First-principles data

According to PBEsol, a (100) film of Ca4GeS5 (film thickness ~9 Å, plane indexed on the ordered lattice, Zn replacing the outermost Ca atoms) has a computed minimum direct band gap of 2.451 eV.

At the r²SCAN level, a (100)-oriented surface of tetragonal EuGa4 intermetallic (I4/mmm) (4.3 Å slab) shows a work function of 4.09 eV.

According to HSE06+D3(BJ), O substituting for S (site 1 of 2) in Zr4S2Se5Te (P3m1) (1 in 6) (remark: doubtful) has an electronic density of states near the Fermi level (within about 0.4 eV) of 0.120 states/eV per atom.

According to r²SCAN+D3(BJ), orthorhombic Ni10As2TeSe3 (Amm2) has an average distance from Se to its 4 nearest neighbors of 2.315 angstrom.

According to HSE12s, tetragonal LaRhAsF(101) (P4/nmm) (7.3 Å slab) has a computed minimum direct band gap of 0.649 eV.

According to r²SCAN, the (100) surface of Pt2Au2Cu3 (P-1) (8.1 Å film) has a γ_surf of 1.59 J/m^2.

At the optB88-vdW level, Ga_Ge (site 4 of 4) in tetragonal tin germanide Sn5Ge7 (P-4m2) (1-in-14 replacement) shows an electronic density of states near the Fermi level (within about 0.4 eV) of 0.183 states/eV per atom.

At the LDA level, tetragonal Nb2Ru3 intermetallic (I4/mmm) shows a computed VBM–CBM gap of 0.00 eV. Experiment gives Nb2Ru3 (phase not stated) a band gap of 0 eV (a metal, no gap).